Formula & Space group & System & Theory & Remark & E_f [eV atom⁻¹] \\
\hline
Ru2CoAg & Pmmm & - & GGA-PBEsol & doubtful: it includes the strain energy of another functional's geometry & 0.5 \\
Mo2TiS5Se & No. 156 & - & PBE+D3(BJ) & - & -1.0 \\
Ba2CeMoSe6 & P4/mmm & - & GGA-PBEsol & - & -1.2 \\
NaAg7O4 & R-3m & - & MACE-MPA-0 (machine-learned potential) & - & -0.3 \\
WNb2CrN4 & No. 164 & - & SevenNet-0 (machine-learned potential) & not the ground state & -0.5 \\
Mo2SSeTe2 & No. 187 & P-6m2 chemical order, 14% hetero-pairs & r²SCAN+rVV10 & - & -0.5 \\
GaAl4P5 & R3m & - & rVV10 & doubtful: it includes the strain energy of another functional's geometry & -0.6 \\
RuCo & Pm & - & GGA-PBEsol & - & 0.2 \\